optB88-vdW//rev-vdW-DF2 predicts that MoF₅(ads) → MoF₄(ads) + F(ads) on Mo(110) at a CH₃ precoverage of 7.1 nm⁻² (1.12 nm² cell) (remark: the same calculation in rev-vdW-DF2 missed its lab check on clean surfaces' barriers; the barrier may be too high, as the path starts above the reactants' lowest state) has a transition-state level on the energy profile, with the gas-phase reactant as zero of -2.23 eV and a transition-state energy relative to that on the clean surface, both referenced to the gas phase of 1.77 eV.

RPBE//rev-vdW-DF2 gives NH₃* → NH₂* + H* on ethylbenzene-precovered Ru(101̄5) (1.8 molecules/nm²) (1.69 nm² cell, PhEt: ethylbenzene) (remark: any barrier to entering the layer is left out) a transition-state level on the energy profile, with the gas-phase reactant as zero of 0.67 eV.

RPBE//rev-vdW-DF2 predicts that CH₃CH(CH₃)OH* dissociation to CH₃C(CH₃)OH* and H* on Rh(111) with 1.9 preadsorbed methylcyclopentadienyl groups per nm² (1.57 nm² cell) (remark: any barrier to entering the layer is left out) has a transition-state level on the energy profile, with the gas-phase reactant as zero of 1.42 eV.